Computed values

AM05 gives orthorhombic Ga2PN (Pmc2_1, No. 26) (remark: doubtful: it includes the strain energy of another functional's geometry) an E_mix (ref. GaN and GaP, both P63mc) of 166.8 meV/atom.

BLYP gives monoclinic Ga4P3N (Cm, No. 8) (remark: doubtful: it includes the strain energy of another functional's geometry) an E_mix (ref. GaN and GaP, both P63mc) of 166.7 meV/atom.